Computed values

1. orthorhombic Fe3Ga2Ge4 (Cmcm): r²SCAN (remark: doubtful) D(E) averaged from about 0.4 eV below to about 0.4 eV above E_F 0.338 states/eV per atom, spin polarization near the Fermi level 20.84 %, maximum spin magnetic moment on a single atom 1.982 μB